| Compound | Case | Theory | Remark | Result |
|---|---|---|---|---|
| Ni2Ge on AlGaSb2(001) | - | r2SCAN with HSE06 band edges | this method failed a lab check: a barrier's change between two contacts on one III–V crystal; this method failed a lab check: a barrier's change between two nitrides or other such compounds on Si or Ge | Φ_Bn 0.46 eV; Φ_Bp 0.39 eV |
| Pt-for-Sc substitution at the Sc3Si5/Si interface, Sc3Si5(11-20) ∥ Si(001) | 0.56×10¹⁴ per cm² | r²SCAN | another sort of site lies lower; an idealized interface; this method failed its lab check | interface segregation energy with respect to a bulk-like site in Sc3Si5 -0.92 eV; electron barrier change due to interface doping, Φ_Bn(doped) − Φ_Bn(clean) 0.03 eV |
| Ag (001) deposited on HfGeO4 (001) | - | r2SCAN+rVV10 | - | interface distance d_int 2.31 Å |
| NiAl (110) deposited on VB (111) | - | r2SCAN+rVV10 | - | ideal work of separation 4.06 J/m^2; work of adhesion (limited to the metal's work of cohesion) 4.00 J/m^2; angle of contact 0 deg; interface distance d_int 1.77 Å |
| 1L-SnSe2/1L-WTeSe | - | HSE06 with r2SCAN's spin-orbit shift | - | theoretical E_g(WTeSe) 1.493 eV; theoretical E_g(SnSe2) 1.452 eV |
| Cu(001) on HfGeO4(001) (scheelite structure) | - | r2SCAN+rVV10 with HSE06 band edges | - | Φ_Bn 1.72 eV |
| Fm-3m MgSe (100) covered by Fm-3m Pd (100) | - | r2SCAN+rVV10 | - | smallest cross-interface atomic separation 2.60 Å; dipole-induced potential shift at the interface 1.60 eV |
| C2/c Lu2SiO5 (20-1) covered by Pnma CuSbS2 (001) | - | r2SCAN+rVV10 | - | ideal work of separation 0.76 J/m^2; smallest cross-interface atomic separation 1.99 Å; dipole-induced potential shift at the interface 0.35 eV |
| Ia-3 Y2O3 (110) covered by I4/mmm MoSi2 (101) | - | r2SCAN+rVV10 | this method failed a lab check: work of separation | ideal work of separation 1.34 J/m^2 |
| V3Pd/ZnS (110) stack | - | r2SCAN with HSE06 band edges | this method failed its lab check | Φ_Bn 1.16 eV; Φ_Bp 2.20 eV |
| P63mc MoN(11-20) on R-3m Ba3P2O8(0001) | - | r2SCAN+rVV10 | this method failed a lab check: work of separation | ideal work of separation 1.29 J/m^2 |
| Ga/6H-SiC (0001) stack | - | r²SCAN | - | energy per unit interface area 1.48 J/m^2 |
| ReSi/ZnO (10-10) stack | - | r²SCAN | - | energy per unit interface area 1.94 J/m^2 |
| monolayer Bi2Se3 on Td-MoTe2 | - | r2SCAN+rVV10 with HSE06 band edges | this method failed a lab check: a barrier's change between two contacts, against spectra | Φ_Bp 1.349 eV |
| GeS on BiOI | - | r2SCAN+rVV10 | - | interlayer binding energy per unit area 14.29 meV/Å^2; vertical distance between the layers 3.491 Å; interface dipole (ID) 0.089 eV |
| Dy/AlGaN2 (10-10) stack | - | r2SCAN with HSE06 band edges | this method failed its lab check; 4f levels left out | Φ_Bn 1.81 eV; Φ_Bp 2.38 eV |
| Cu (001) deposited on Ti-terminated Ti2AlC (0001) | - | r2SCAN+rVV10 | this method failed its lab check | ideal work of separation 4.32 J/m^2; work of adhesion (limited to the metal's work of cohesion) 4.04 J/m^2; angle of contact 0 deg |
| Ia-3 Gd2O3 (110) covered by Pnma GaO2H (100) | - | r2SCAN+rVV10 | - | ideal work of separation 1.05 J/m^2; smallest cross-interface atomic separation 1.02 Å; dipole-induced potential shift at the interface 1.69 eV |
| P63/mmc GaSe (0001) covered by I-42m Cu2ZnGeSe4 (101) | - | r2SCAN+rVV10 | - | ideal work of separation 0.20 J/m^2; smallest cross-interface atomic separation 3.43 Å; dipole-induced potential shift at the interface -0.01 eV |
| Pm-3n Nb3Sn (110) contact to F-43m InSb (110) | - | r2SCAN+rVV10 with HSE06 band edges | this method failed a lab check: a barrier's change between two metals on one substrate | Φ_Bn -0.36 eV; Φ_Bp 0.45 eV |
| P21/c MoO2 (10-1) contact to P21/m HfSe3 (001) | - | r2SCAN+rVV10 with HSE06 band edges | this method failed a lab check: a barrier's change between two metals on one substrate | Φ_Bn 0.81 eV; Φ_Bp 0.02 eV |
| ScGe/InGaAs2 (110) stack | - | r2SCAN with HSE06 band edges | this method failed its lab check | Φ_Bn -0.18 eV; Φ_Bp 0.70 eV |
| interface of ZnSe1−xTex (x = 0.3125) with Zn0.4375Mg0.5625S0.1875Se0.8125, pseudomorphic on GaAs(001) | - | HSE06 + SOC | - | conduction band step from ZnSe0.6875Te0.3125 to Zn0.4375Mg0.5625S0.1875Se0.8125 0.101 eV; valence band step from Zn0.4375Mg0.5625S0.1875Se0.8125 to ZnSe0.6875Te0.3125 1.110 eV; theoretical E_g(ZnSe0.6875Te0.3125) 1.835 eV; theoretical E_g(Zn0.4375Mg0.5625S0.1875Se0.8125) 3.046 eV |
| crystalline AlMo on amorphous Al2O3 | - | r²SCAN | a learned potential made the glass; this method failed its lab check | EWF 3.983 eV |
| SnSe monolayer/Pt3Sn (111) | - | r2SCAN+rVV10 with HSE06 band edges | the sheet didn't stay whole; this method failed a lab check: a barrier's change between two contacts, against spectra | Φ_Bn 0.904 eV; Φ_Bp 0.641 eV |
| Pnma LaYO3 (100) deposited on Fm-3m MgO (100) | - | r2SCAN+rVV10 with HSE06 band edges | - | valence band step from MgO to LaYO3 -0.08 eV; conduction band step from MgO to LaYO3 -0.42 eV |
| 4H-SiC–amorphous B0.9Sc0.1O1.29N0.14 interface | - | r2SCAN with hybrid band edges | a learned potential made the glass; this method failed a lab check: barrier for electrons | conduction band step from 4H-SiC to B0.9Sc0.1O1.29N0.14 3.354 eV |
| Sb (0001) deposited on corundum-type Al2O3 (11−20) | - | r2SCAN+rVV10 with HSE06 band edges | - | Φ_Bn 3.35 eV |
| F-43m GaSb (110) deposited on I-42d CdSnAs2 (110) | - | r2SCAN+rVV10 with HSE06 band edges | not checked against measurements | valence band step from CdSnAs2 to GaSb 0.48 eV; conduction band step from CdSnAs2 to GaSb 0.90 eV |
| F-43m GaAs (100) covered by Pm-3m SrTiO3 (100), lattice match 2 | - | r2SCAN+rVV10 | - | work of separation W_sep 1.32 J/m^2; min. cross-interface atomic distance 1.87 Å; dipole-induced energy shift at the interface -0.43 eV |
| Pd (111) deposited on C54-type TiSi2 (001) | - | r2SCAN+rVV10 | this method failed its lab check | ideal work of separation 4.36 J/m^2; work of adhesion (limited to the metal's work of cohesion) 3.78 J/m^2; angle of contact 0 deg |
| P-4m2 InGaAs2 (112) [zincblende (110)] deposited on I-42d ZnSnP2 (110), lattice match 3 | - | r2SCAN+rVV10 | not checked against measurements | valence band step from ZnSnP2 to InGaAs2 0.37 eV; conduction band step from ZnSnP2 to InGaAs2 -0.68 eV |